Simulation summary

Task: estimate the LDA result for HfCa3Sr3O8 (C2/m, monoclinic) (remark: doubtful: it includes the strain energy of another functional's geometry).
Answer: ΔE_mix vs. Fm-3m Sr6HfO8 and Fm-3m Ca6HfO8 31.26 meV per atom